Computed values

GeSi2 in C2/m (-3% uniaxial strain along [100]) was studied in r2SCAN, where its electron effective mass equals 0.28 m0.
Within vdW-DF-C09, BaSc$_2$SnO$_6$ in R32 is found to have an electron effective mass of 0.39 m0.
Within PW91, W3MoO12 in I4mm (+2.4% biaxial strain in the (001) plane, other dimensions held) (remark: doubtful: the gap is so narrow that the bands may be inverted) is found to have an electron effective mass of 0.22 m0.
Within revTPSS, HfGeO$_4$ in P$\bar{4}$2$_1$m (+2.4% (001) biaxial strain, out-of-plane dimension fixed) is found to have an electron effective mass of 0.35 m0.
Within rev-vdW-DF2, Sc$_3$AlB$_2$N$_6$ in Cm is found to have an electron effective mass of 1.84 m0.
orthorhombic MgGeN2 in Pna21 (+3% uniaxial strain along [010]) was studied in PBEsol, where its electron effective mass equals 0.24 m0.
Ga4TeSe2S in R3m was studied in r2SCAN (remark: doubtful), where its electron effective mass equals 0.14 m0.
TlNaBa2I6 in P4/mmm was studied in PBEsol, where its electron effective mass equals 0.62 m0.
A sheet of AlN was studied in PBE, where its electron effective mass equals 0.50 m0.
Within LDA, LiInPCl in R3m is found to have an electron effective mass of 0.44 m0.
Within PBE, Zn$_2$ZrTiO$_6$ in C2/m ((001) in-plane biaxial strain of -2%) is found to have an electron effective mass of 1.22 m0.
Within r2SCAN, GaSBr in Pmmn (remark: doubtful) is found to have an electron effective mass of 0.65 m0.
rhodochrosite (MnCO3) in R-3c was studied in r2SCAN, where its electron effective mass equals 1.36 m0.
Within mBJ, spinel MgGa$_2$O$_4$ in Fd$\bar{3}$m ((001) in-plane biaxial strain of -3%) is found to have an electron effective mass of 0.39 m0.
Mg$_3$Cd$_3$Zn$_2$S$_8$ in C2/m was studied in GLLB-SC (remark: doubtful), where its electron effective mass equals 0.31 m0.
Within PBE, InGaAlP$_3$ in P3m1 is found to have an electron effective mass of 0.11 m0.